Simulation summary

compound	space group	case	measured	functional	electron affinity [eV]
GeSi5	I-4m2	(100) surface, 7.8 Å film, hydrogen-capped	-	RPBE	3.42
rutile O2Sn	-	(001) facet, film 6.4 angstroms in thickness	O2Sn (rutile, P42/mnm): electron affinity = 4.5 eV (approximate, from conduction band minimum versus vacuum)	DFT-PBEsol	6.06
Bi2GeTe4	-	2D slab, in-plane strain ε_xx = ε_yy = +1%	-	DFT-HSE06	4.26
I2Sr	Pnma, #62	(001) facet, film 8.5 angstroms in thickness	-	DFT-PBE	4.04
As2In3P	P3m1, #156	(11-20) facet, film 8.6 angstroms in thickness	-	HSE06+D3(BJ)	3.86
ScAlN2	P3m1	(11-20) surface, 5.0 Å film	-	DFT-PBEsol	2.59
phenacite-type Ge3N4	-	(0001) facet, film 6.2 angstroms in thickness	-	DFT-PBEsol	5.13
griceite (FLi)	-	(001) facet, film 10.0 angstroms in thickness	FLi (Fm-3m): electron affinity = 1 eV (nanostructure, 15 nm nanocrystalline film on Si(001), not epitaxial, (e)	HSE06@PBE	0.71
wurtzite CSi	-	(10-10) facet, H-terminated 21.4 Å slab	-	DFT-r2SCAN	2.28
AsGeSe	-	2D slab	-	DFT-PBEsol	3.79
BP	-	2D slab	-	SCAN	4.15
InAl2Sb3	P3m1	(11-20) surface, 6.6 Å film	-	DFT (LDA)	4.99